Crystal  Space group  Case  Theory  Remark  Result
an adlayer of CHC on Hf/N-terminated HfN(100)  -  1.03 nm² cell  r²SCAN+rVV10//rev-vdW-DF2  not checked against measurements; the surface itself rearranges; the program warned about an electronic state  adlayer formation energy per adsorbate at 8.8/nm², with gaseous CH4 and H2 as reference states 3.64 eV; adlayer formation energy per adsorbate at 9.7/nm², with gaseous CH4 and H2 as reference states 3.81 eV; adlayer formation energy per adsorbate at 10.7/nm², with gaseous CH4 and H2 as reference states 3.97 eV
gaseous PdBr2⁻  -  doublet, anion of: palladium dibromide  ωB97X-D3(BJ)  -  palladium–bromine distance (centre to ligand) 2.460 Å; Br-Pd-Br bond angle 179 °
PdAl  P213  (210) surface, outer planes as cut: AlPd/AlPd/Pd/Al at depths of 0.0/1.5/1.7/1.8 Å  optB88-vdW//rev-vdW-DF2  not checked against measurements  specific surface energy 1.92 J/m^2
gas-phase reaction TiCp(OiPr)3 → TiCp(OH)(OiPr)2 + propene  -  -  PBE0-D3(BJ)  -  size of the imaginary frequency along the reaction coordinate at the transition state 1492 cm^-1; C-H distance of the breaking bond at the TS 1.267 Å; O-C distance of the breaking bond at the TS 2.146 Å; R_TS(O-H) for bond formation 1.412 Å